{"formula": "a-SiO2 (4.1 OH/nm²)", "case": "band of the Si-C stretch of C bonded to two C and Si (mixed with the C-C stretch of CH bonded to two C; bend of CH bonded to two C; one mode per cell) at the reacting site after the step O-H* + SiPh(OMe)3 → O-SiPh(OMe)2* + MeOH, 1.5 nm² cell", "xc": "DFT (PBEsol)", "remark": "one small patch, and a learned potential made the glass; the product may have lower forms", "average length of the bonds undergoing the stretching vibration [Å]": 1.837}